Calculated properties

The (100) surface plane of NiVHfSi2 (No. 119) (slab thickness = 3.7 Å) was studied in DFT (PBEsol), where its mean distance to the closest neighbouring atom equals 2.396 Å, its extent of the slab's atomic coordinates along the surface normal equals 3.200 Å and its shortest interatomic distance d_min equals 2.271 Å.
The (100) surface plane of NiCoSi4 (No. 12) (slab thickness = 6.2 Å) was studied in DFT (PBEsol), where its mean distance to the closest neighbouring atom equals 2.270 Å, its extent of the slab's atomic coordinates along the surface normal equals 4.416 Å and its shortest interatomic distance d_min equals 2.247 Å.